| Compound | Space group | System | Theory | Result |
|---|---|---|---|---|
| K2Zn3SnP4 | Cm | - | r2SCAN | largest eigenvalue of κ_lat (r2SCAN, phonon BTE, T = 300 K) 3.10 W/m-K |
| Ba2SrMoO6 | P21/c | - | r2SCAN+U | D_calc 5.83 g/cc; energy above the lowest-energy combination of other phases -19 meV per atom |
| Be2AlNbO6 | R-3 | - | HSE06 | computed Eg^dir 4.92 eV |
| Sn4Si2Se3S5 (11-2) | P1 | - | r2SCAN+rVV10 | specific surface energy 0.31 J/m² |
| Co4Si3O12 | I-42d | - | r2SCAN | volume 9.2 Å3/atom |
| IrGaGe | P4mm | - | PBEsol | G 58 GPa; Young's modulus (Y) 155 GPa |
| Zn2PdO3 | P4_2/mmc | - | r2SCAN | net spin moment 0.00 μ_B/atom |
| Bi2Ti2O7 | P32 | - | r2SCAN | net spin moment 0.00 μ_B/atom |
| RhTiSbO6 (110) | P4_2nm | - | r2SCAN | ionization potential 6.44 eV |
| Ga3N2O2F11 (100) | C2/c | - | r2SCAN | specific surface energy 0.06 J/m² |
| Au2HgAsP | Cmc2_1 | - | r2SCAN+rVV10 | G 21 GPa; Young's modulus (Y) 58 GPa |
| GeTe (germanium(II) telluride) | P2_13 | - | r2SCAN+rVV10 | energy above the lowest-energy combination of other phases 44 meV per atom |
| YThH4 | P4/mmm | spin-orbit: if heavy | Ziman's formula (on r2SCAN's electron-phonon coupling, with PBEsol's spin-orbit correction) | temperature coefficient of the phonon-limited resistivity at 300 K (r2SCAN, with any spin-orbit correction) 0.418 % per K |
| NaBi(CO3)2 | Pmc21 | - | HSE06 | computed Eg^dir 5.15 eV |
| Sn3W4S11 | P-3 | - | r2SCAN+rVV10 | net spin moment 0.00 μ_B/atom |
| Sn4Si2TeSe2S5 | P1 | - | r2SCAN+rVV10 | volume 26.2 Å3/atom |
| ZnBeO2 | I-42d | - | HSE06 | computed Eg^dir 4.62 eV |
| Tl2In3Ga3Te14 | I-4 | temperature: 600, bands: hse06, doping: 19 | Boltzmann transport at a constant relaxation time (r2SCAN's bands fitted to HSE06's, with spin-orbit coupling) | Seebeck coefficient at 600 K and a hole concentration of 10¹⁹ cm⁻³ in the constant relaxation time approximation 490 uV/K; hole conductivity effective mass at 600 K and a carrier concentration of 10¹⁹ cm⁻³ 2.17 m_0; complexity factor at 600 K under 10¹⁹ cm⁻³ hole doping 1.1; (S²σ)_max for hole doping (CRTA, τ = 10 fs, T = 600 K) 16.8 μW/(cm K²); doping-optimized p-type power factor along the most favorable axis at 600 K for a 10 fs scattering time 20.1 μW/(cm K²); p-type power factor anisotropy at 600 K (best-axis peak over worst-axis value at the same doping) 2.0 |
| Cd2SbAs | P2_12_12_1 | - | r2SCAN+rVV10 | bulk modulus B0 54 GPa |
| CaB2C14 | Fmm2 | - | r2SCAN | bulk modulus B0 111 GPa |
| rhombohedral BiFeO3 | R3c | - | r2SCAN+U+rVV10 | G 50 GPa; Young's modulus (Y) 132 GPa |
| chalcopyrite CuBSe2 | I-42d | wavelength: 412, thickness: 2000, diameter: 80, bias: 5, gap: HSE06, bands: semilocal | a photodiode's simulation (drift-diffusion, with HSE06's gap and AMSET on r2SCAN's bands) | photodiode f_3dB 10.83 GHz; quantum efficiency η at λ = 412 nm 88 %; η × f_3dB 9.48 GHz; J_sat 1193.6 A/cm² |
| Ge3SbTe2 (0001) | P-3m1 | - | r2SCAN+rVV10 | specific surface energy 0.42 J/m² |
| Lu3Au3Sb4 | I-43d | - | r2SCAN | D_calc 11.34 g/cc; energy above the lowest-energy combination of other phases -11 meV per atom; cohesive energy per atom 4.13 eV/atom |